Simulation summary

Q: What does r²SCAN give for Zr2Rh3Cu4 (C2/m)?
A: The number of 4d electrons per zirconium atom in filled states is 3.1, the occupied Zr 4d band center relative to the Fermi level is -2.95 eV, the number of 4d electrons per rhodium atom in filled states is 8.4, the occupied Rh 4d band center relative to the Fermi level is -2.62 eV, the number of 3d electrons per copper atom in filled states is 9.7 and the occupied Cu 3d band center relative to the Fermi level is -2.99 eV.